DFT results

Crystal & Symmetry & Method & Result \\
\hline
K$_{2}$WS$_{4}$ & Pnma, no. 62 & r²SCAN+rVV10 & change of the mean refractive index with pressure 63.35 10⁻³ per GPa; largest stress-optic coefficient 40.06 per TPa; largest acousto-optic figure of merit for longitudinal sound 161.1 10⁻¹⁵ s³/kg; largest Brillouin figure n⁷p²/ρv 1969.6 10⁻⁹ m² s/kg \\
LiGaH$_{4}$ & Cmcm, no. 63 & r²SCAN+rVV10 & change of the mean refractive index with pressure 45.41 10⁻³ per GPa; largest stress-optic coefficient 10.72 per TPa; largest acousto-optic figure of merit for longitudinal sound 54.1 10⁻¹⁵ s³/kg; largest Brillouin figure n⁷p²/ρv 683.6 10⁻⁹ m² s/kg \\
Ba$_{2}$NH & R$\bar{3}$m, no. 166 & r2SCAN & change of the mean refractive index with pressure 34.64 10⁻³ per GPa; largest stress-optic coefficient 67.53 per TPa; largest acousto-optic figure of merit for longitudinal sound 69.6 10⁻¹⁵ s³/kg; largest Brillouin figure n⁷p²/ρv 2789.7 10⁻⁹ m² s/kg \\
CsBrF$_{2}$ & R$\bar{3}$m, no. 166 & r²SCAN+rVV10 & change of the mean refractive index with pressure 24.80 10⁻³ per GPa; largest stress-optic coefficient 12.7 per TPa; largest acousto-optic figure of merit for longitudinal sound 21.47 10⁻¹⁵ s³/kg; largest Brillouin figure n⁷p²/ρv 333.4 10⁻⁹ m² s/kg \\
CaHSeI & Ima2 & r²SCAN+rVV10 & change of the mean refractive index with pressure 50.75 10⁻³ per GPa; largest stress-optic coefficient 10.15 per TPa; largest acousto-optic figure of merit for longitudinal sound 75.5 10⁻¹⁵ s³/kg; largest Brillouin figure n⁷p²/ρv 590.8 10⁻⁹ m² s/kg \\
K$_{3}$BP$_{2}$ & P2$_{1}$/c, no. 14 & r²SCAN+rVV10 & change of the mean refractive index with pressure 25.39 10⁻³ per GPa; largest acousto-optic figure of merit for longitudinal sound 49.8 10⁻¹⁵ s³/kg; largest Brillouin figure n⁷p²/ρv 1271.8 10⁻⁹ m² s/kg \\
Rb$_{3}$(NO$_{2}$)Br$_{2}$ & P1, no. 1 & r²SCAN+rVV10 & change of the mean refractive index with pressure 23.89 10⁻³ per GPa; largest stress-optic coefficient 32.7 per TPa; largest acousto-optic figure of merit for longitudinal sound 17.79 10⁻¹⁵ s³/kg; largest Brillouin figure n⁷p²/ρv 182.4 10⁻⁹ m² s/kg \\
RbTlSe & P21/m & r²SCAN+rVV10 & change of the mean refractive index with pressure 58.51 10⁻³ per GPa; largest acousto-optic figure of merit for longitudinal sound 245.6 10⁻¹⁵ s³/kg; largest Brillouin figure n⁷p²/ρv 1183.8 10⁻⁹ m² s/kg \\
RbNaS & P4/nmm, no. 129 & r²SCAN+rVV10 & change of the mean refractive index with pressure 5.34 10⁻³ per GPa; largest stress-optic coefficient 9 per TPa; largest acousto-optic figure of merit for longitudinal sound 2.10 10⁻¹⁵ s³/kg; largest Brillouin figure n⁷p²/ρv 65.9 10⁻⁹ m² s/kg \\
KICl4 & I4/mcm & r²SCAN+rVV10 & change of the mean refractive index with pressure 50.60 10⁻³ per GPa; largest stress-optic coefficient 77.81 per TPa; largest acousto-optic figure of merit for longitudinal sound 192.47 10⁻¹⁵ s³/kg; largest Brillouin figure n⁷p²/ρv 1131 10⁻⁹ m² s/kg \\
BaAuSF & Cmme, no. 67 & r²SCAN+rVV10 & change of the mean refractive index with pressure 18.64 10⁻³ per GPa; largest stress-optic coefficient 60.21 per TPa; largest acousto-optic figure of merit for longitudinal sound 153.73 10⁻¹⁵ s³/kg; largest Brillouin figure n⁷p²/ρv 1559 10⁻⁹ m² s/kg \\
Cs2ZrI6 & Fm-3m & r²SCAN+rVV10 & change of the mean refractive index with pressure 94.39 10⁻³ per GPa; largest stress-optic coefficient 56.76 per TPa; largest acousto-optic figure of merit for longitudinal sound 268.64 10⁻¹⁵ s³/kg; largest Brillouin figure n⁷p²/ρv 1075 10⁻⁹ m² s/kg \\
BaAu$_{2}$O$_{4}$ & I4$_{1}$/a, no. 88 & r²SCAN+rVV10 & change of the mean refractive index with pressure 1.91 10⁻³ per GPa; largest stress-optic coefficient 31.8 per TPa; largest acousto-optic figure of merit for longitudinal sound 14.17 10⁻¹⁵ s³/kg; largest Brillouin figure n⁷p²/ρv 102.3 10⁻⁹ m² s/kg \\
rhombohedral CsGeCl3 & R3m & r²SCAN+rVV10 & change of the mean refractive index with pressure 138.74 10⁻³ per GPa; largest stress-optic coefficient 70.04 per TPa; largest acousto-optic figure of merit for longitudinal sound 392.9 10⁻¹⁵ s³/kg \\
AcNbO$_{4}$ & I4$_{1}$/a, no. 88 & r²SCAN+rVV10 & change of the mean refractive index with pressure 5.34 10⁻³ per GPa; largest stress-optic coefficient 23.7 per TPa; largest acousto-optic figure of merit for longitudinal sound 3.26 10⁻¹⁵ s³/kg; largest Brillouin figure n⁷p²/ρv 140.8 10⁻⁹ m² s/kg \\
double perovskite Ba$_{2}$ScSbO$_{6}$ & - & r2SCAN & change of the mean refractive index with pressure -0.63 10⁻³ per GPa; largest stress-optic coefficient 2.55 per TPa; largest acousto-optic figure of merit for longitudinal sound 0.36 10⁻¹⁵ s³/kg; largest Brillouin figure n⁷p²/ρv 6.5 10⁻⁹ m² s/kg \\
K$_{2}$InAlTe$_{4}$ & I$\bar{4}$2m, no. 121 & r²SCAN+rVV10 & change of the mean refractive index with pressure 54.19 10⁻³ per GPa; largest stress-optic coefficient 39.75 per TPa; largest acousto-optic figure of merit for longitudinal sound 92.09 10⁻¹⁵ s³/kg; largest Brillouin figure n⁷p²/ρv 1735 10⁻⁹ m² s/kg \\
SiSeS & I2$_{1}$2$_{1}$2$_{1}$, no. 24 & r²SCAN+rVV10 & change of the mean refractive index with pressure 38.50 10⁻³ per GPa; largest stress-optic coefficient 54.46 per TPa; largest acousto-optic figure of merit for longitudinal sound 39.7 10⁻¹⁵ s³/kg; largest Brillouin figure n⁷p²/ρv 1503.3 10⁻⁹ m² s/kg \\
BaCN2 & Pnma & r²SCAN+rVV10 & change of the mean refractive index with pressure 17.27 10⁻³ per GPa; largest stress-optic coefficient 49.3 per TPa; largest acousto-optic figure of merit for longitudinal sound 42.17 10⁻¹⁵ s³/kg; largest Brillouin figure n⁷p²/ρv 903.9 10⁻⁹ m² s/kg \\
LiAsO$_{3}$ & Pnma, no. 62 & r2SCAN & change of the mean refractive index with pressure -5.94 10⁻³ per GPa; largest stress-optic coefficient 3.64 per TPa; largest acousto-optic figure of merit for longitudinal sound 3.21 10⁻¹⁵ s³/kg; largest Brillouin figure n⁷p²/ρv 193 10⁻⁹ m² s/kg \\
CsSiPTe & C2, no. 5 & r²SCAN+rVV10 & change of the mean refractive index with pressure 93.43 10⁻³ per GPa; largest stress-optic coefficient 106 per TPa; largest acousto-optic figure of merit for longitudinal sound 351.94 10⁻¹⁵ s³/kg; largest Brillouin figure n⁷p²/ρv 4296.1 10⁻⁹ m² s/kg \\
Sr$_{2}$NI & R$\bar{3}$m, no. 166 & r²SCAN+rVV10 & change of the mean refractive index with pressure 9.12 10⁻³ per GPa; largest stress-optic coefficient 8.4 per TPa; largest acousto-optic figure of merit for longitudinal sound 3.66 10⁻¹⁵ s³/kg; largest Brillouin figure n⁷p²/ρv 171.7 10⁻⁹ m² s/kg \\
TeO$_{2}$ & P2$_{1}$2$_{1}$2$_{1}$, no. 19 & r²SCAN+rVV10 & change of the mean refractive index with pressure 20.86 10⁻³ per GPa; largest acousto-optic figure of merit for longitudinal sound 56.6 10⁻¹⁵ s³/kg; largest Brillouin figure n⁷p²/ρv 1063.1 10⁻⁹ m² s/kg \\
CsSbSe2 & P21/c & r²SCAN+rVV10 & change of the mean refractive index with pressure 184.74 10⁻³ per GPa; largest acousto-optic figure of merit for longitudinal sound 1054.91 10⁻¹⁵ s³/kg; largest Brillouin figure n⁷p²/ρv 4325 10⁻⁹ m² s/kg \\
Cs$_{3}$Cu$_{3}$P$_{2}$ & R$\bar{3}$m, no. 166 & r²SCAN+rVV10 & change of the mean refractive index with pressure 42.23 10⁻³ per GPa; largest stress-optic coefficient 59.2 per TPa; largest acousto-optic figure of merit for longitudinal sound 94.41 10⁻¹⁵ s³/kg; largest Brillouin figure n⁷p²/ρv 1187.1 10⁻⁹ m² s/kg \\
RbTl$_{2}$Cr$_{3}$O$_{12}$ & C2/m, no. 12 & r2SCAN & change of the mean refractive index with pressure 43.08 10⁻³ per GPa; largest Brillouin figure n⁷p²/ρv 717.6 10⁻⁹ m² s/kg \\
Cd$_{4}$PI$_{5}$ & Pmm2, no. 25 & r²SCAN+rVV10 & change of the mean refractive index with pressure 45.70 10⁻³ per GPa; largest stress-optic coefficient 62 per TPa; largest acousto-optic figure of merit for longitudinal sound 115.54 10⁻¹⁵ s³/kg; largest Brillouin figure n⁷p²/ρv 1145.1 10⁻⁹ m² s/kg \\
CsTeO$_{2}$F & Cm, no. 8 & r2SCAN & change of the mean refractive index with pressure 44.19 10⁻³ per GPa; largest stress-optic coefficient 60.3 per TPa; largest acousto-optic figure of merit for longitudinal sound 68.76 10⁻¹⁵ s³/kg \\
cubic perovskite RbMgF$_{3}$ & - & r²SCAN+rVV10 & change of the mean refractive index with pressure 2.71 10⁻³ per GPa; largest stress-optic coefficient 0.78 per TPa; largest acousto-optic figure of merit for longitudinal sound 0.28 10⁻¹⁵ s³/kg; largest Brillouin figure n⁷p²/ρv 14.0 10⁻⁹ m² s/kg \\
RbCl3 & Pnma & r²SCAN+rVV10 & change of the mean refractive index with pressure 45.29 10⁻³ per GPa; largest stress-optic coefficient 125.2 per TPa; largest acousto-optic figure of merit for longitudinal sound 94.89 10⁻¹⁵ s³/kg; largest Brillouin figure n⁷p²/ρv 1460.6 10⁻⁹ m² s/kg \\
KTlO & C2/m, no. 12 & r²SCAN+rVV10 & change of the mean refractive index with pressure 20.95 10⁻³ per GPa; largest stress-optic coefficient 31.1 per TPa; largest acousto-optic figure of merit for longitudinal sound 42.05 10⁻¹⁵ s³/kg; largest Brillouin figure n⁷p²/ρv 551.4 10⁻⁹ m² s/kg \\
PbTeO3 & P41 & r²SCAN+rVV10 & change of the mean refractive index with pressure 27.26 10⁻³ per GPa; largest stress-optic coefficient 10.31 per TPa; largest acousto-optic figure of merit for longitudinal sound 40.8 10⁻¹⁵ s³/kg; largest Brillouin figure n⁷p²/ρv 785.8 10⁻⁹ m² s/kg \\